First-principles data

| Formula | Symmetry | Theory | Formation enthalpy [eV/atom] |
|---|---|---|---|
| Ca2AsSb2 | Immm | DFT-HSE06 | -0.81 |
| intermetallic NiGa2Al6 | P-62m | r2SCAN-L | -0.15 |